formula & space group & case & method & remark & result \\
\hline
Ru3PtAl4 & R-3m & (11-20) surface, 8.4 Å film & DFT (PBEsol) & - & calculated band gap E_g 0.00 eV \\
Cd4ZnSe5 & R3m & (11-20) surface, 4.2 Å film & optPBE-vdW & - & ionization energy 5.92 eV \\
Pb₃Zn₃V₂TeO₁₄ & No. 150 & Al-on-Pb substitution (Al_Pb), 1-in-6 replacement & DFT (r2SCAN) & - & average distance from the dopant site to its 2 nearest neighbors 1.757 Å; atomic volume change ΔΩ/Ω_0 2.597 % \\
Ti & P6/mmm & - & r2SCAN+SOC & - & DOS within ~0.4 eV of E_F 1.034 states/eV per atom \\
RhCo₂ & No. 227 & neutral Rh-on-Co antisite (RhCo), 24-atom cell, Co-rich growth conditions & hybrid DFT (HSE06) & doubtful: it includes the strain energy of another functional's geometry & defect formation energy 1.38 eV \\
Ba₂Rh(112̄0) surface & No. 164 & 4.4 Å thick & DFT (r2SCAN) & - & WF 1.96 eV \\
Mg₂Cr₂O₇(110) surface & No. 12 & 14.8 Å thick & DFT (LDA) & - & net magnetization 0.18 μB/atom \\
Sc₃RhCu₂Al₃ & No. 189 & - & DFT (r2SCAN) & - & density ρ 4.889 g/cm³; average nearest-neighbor distance 2.634 Å; a-axis length 6.954 Å; lattice parameter c 3.615 Å; average distance between Sc and its 15 nearest neighbours 3.112 Å \\
MgHfO3 & R-3 & - & DFT (PBEsol) & - & V/N 11.4 Å³ per atom \\
Sc2I3 & C2/m & - & rVV10 & - & calculated largest eigenvalue gap in the neighborhood of the Fermi level 0.381 eV; calculated energy gap between occupied and unoccupied states 0.381 eV \\
Cu3Au-type PdCu₃ & - & - & LDA (VWN) & - & DOS within ~0.4 eV of E_F 0.397 states/eV per atom \\
Ti₃Nb₂W₂N₇ & No. 156 & Hf-on-W substitution (HfW) (site 2 of 2), 12.5% Hf substitution & DFT (PBEsol) & - & DOS within ~0.4 eV of E_F 0.396 states/eV per atom \\
BaScAuSe3 & P21/m & (010) surface, 10.2 Å film & hybrid DFT (HSE06) & - & surface energy 0.43 J/m² \\
Bi4Se3O4 & Amm2 & - & SCAN+rVV10 & doubtful & m_h* (harmonic average over directions) 0.439 m_0 \\
monoclinic ZnWO₄ & - & H-on-O substitution (HO) (3-fold site), 1-in-16 replacement & DFT (r2SCAN) & - & total spin magnetic moment of the cell 1 μ_B; maximum site-projected spin moment 0.386 μ_B \\
Ta₂NbP₃(101̄0) surface & No. 155 & 6.6 Å thick & PET-OMAD-S (machine-learned potential) & - & surface energy 2.51 J/m² \\
Ta₅NbC₆ & No. 164 & Mo-on-Nb substitution (MoNb), 1-in-4 replacement & DFT (PBEsol) & - & a-axis length 3.139 Å; lattice parameter c 15.36 Å; average distance from the dopant site to its 6 nearest neighbors 2.222 Å; atomic volume change ΔΩ/Ω_0 -0.323 % \\
MnPtAl & No. 194 & - & DFT (r2SCAN) & - & net magnetization 1.31 μB/atom \\
CsC₂N₅ & No. 15 & B-on-C substitution (BC) (2-fold site), 1-in-8 replacement & r2SCAN+rVV10 & doubtful: it includes the strain energy of another functional's geometry & energy of substitution 1.90 eV \\
Sc₃Ru₂Pt & No. 123 & - & MACE-MPA-0 (machine-learned potential) & - & elastic stiffness constant C44 55.17 GPa; ν (Hill average) 0.303; isotropic aggregate V_P 5.207 km s⁻¹; S-wave velocity of the polycrystalline material 2.765 km s⁻¹; θ_D from the mean sound velocity 358.8 K \\
TaMoSi₂C₄ & No. 156 & Sc-on-Mo substitution (ScMo), 1-in-4 replacement & r2SCAN+SOC & - & DOS within ~0.4 eV of E_F 0.332 states/eV per atom \\
Rb5AgO2S & P4/mmm & - & DFT (r2SCAN) & - & formation energy -1.10 eV per atom \\
Mg₂Cd₂Zn₂Se₅S & No. 5 & - & DFT (PBEsol) & - & m_h* (harmonic average over directions) 0.322 m_0; Hill shear modulus 18.78 GPa; E_Hill 50.70 GPa; Γ-point frequency of the computational cell's topmost phonon branch 328.8 cm⁻¹; ΔH_mix relative to MgCdZnS₃ (Imm2) and MgCdZnSe₃ (Imm2) -0.451 meV atom⁻¹; ν (Hill average) 0.350 \\
CaAg2GeS4 & I222 & - & DFT (r2SCAN) & - & electron band mass 0.27 m_0 \\